Simulation summary

At the r²SCAN on HSE06 geometries level, the fluorine-hydrogen pair (F_O–H_i) in sinoite (disilicon dinitride oxide) (charge -1, spin 1/2, about Cs symmetry, nucleus: Si with 1 O at 1.64 Å and 3 N at 1.72 to 1.73 Å, 3.07 Å from the atom with the most spin, mean of 2 alike) (remark: this charge is never the stable one; the isotropic part lacks core polarization) shows a ²⁹Si a_iso of -23.8 MHz and a ²⁹Si anisotropic HFCC A_aniso (A∥ = A_iso + 2A_aniso) of -1.40 MHz.

At the DD-PBE0 on HSE06 geometries level, the boron-oxygen pair (B_Si–O_N) in beta-silicon nitride (space group P63/m) (charge -1, spin 1/2, on the N site with 3 Si at a mean 1.74 Å, about C1 symmetry, nucleus: Si with 4 N at 1.71 to 1.80 Å and 1 B at 2.27 Å, 2.27 Å from the atom with the most spin) (remark: this charge is never the stable one; the isotropic part lacks core polarization) shows a ²⁹Si a_iso of -0.39 MHz and a ²⁹Si anisotropic HFCC A_aniso (A∥ = A_iso + 2A_aniso) of -11.8 MHz.

According to DD-PBE0 on HSE06 geometries, the carbon-sulfur pair (C_Si–S_Si) in silicon (Si) (charge +1, spin 1/2, about C3v symmetry, nucleus: Si with 4 Si at 2.34 to 2.41 Å, 3.75 Å from the atom with the most spin, mean of 6 alike) (remark: sensitive to the k-mesh; the isotropic part lacks core polarization) has a ²⁹Si a_iso of -9.36 MHz and a ²⁹Si anisotropic HFCC A_aniso (A∥ = A_iso + 2A_aniso) of -1.51 MHz.

According to PBEsol on HSE06 geometries, B on Si's site next to interstitial O in 4H-SiC (space group P63mc) (4H polytype, charge 0, spin 1/2, on the hexagonal site of Si, about C1 symmetry, nucleus: Si with 4 C at 1.87 to 1.89 Å, 4.52 Å from the atom with the most spin) (remark: the isotropic part lacks core polarization) has a ²⁹Si a_iso of -10.8 MHz and a ²⁹Si anisotropic HFCC A_aniso (A∥ = A_iso + 2A_aniso) of -1.69 MHz.

At the HSE06 level, the nitrogen-nitrogen pair (N_O–N_O) in alpha-quartz silica (space group P3221) (charge -1, spin 1/2, about C1 symmetry, nucleus: Si with 3 O at 1.63 Å and 1 N at 1.67 Å, 1.67 Å from the atom with the most spin) (remark: HSE06, which gave the structure, may spread the hole too far; the isotropic part lacks core polarization) shows a ²⁹Si a_iso of 27.5 MHz and a ²⁹Si anisotropic HFCC A_aniso (A∥ = A_iso + 2A_aniso) of -1.63 MHz.

At the r²SCAN on HSE06 geometries level, the silicon-vacancy pair (Si_Hf–V_Hf) in baddeleyite-type hafnium oxide (charge -3, spin 1/2, about C1 symmetry, nucleus: Si with 4 O at 1.58 to 1.72 Å and 1 Hf at 2.84 Å, part of the defect, 3.41 Å from the atom with the most spin) (remark: the isotropic part lacks core polarization) shows a ²⁹Si a_iso of 0.62 MHz and a ²⁹Si anisotropic HFCC A_aniso (A∥ = A_iso + 2A_aniso) of -0.36 MHz.